crystal, space group, functional, remark, top zone-centre optical mode [cm⁻¹]
In2GaBAs4, "Pm, #6", SevenNet-0 (machine-learned potential), without LO-TO splitting, 545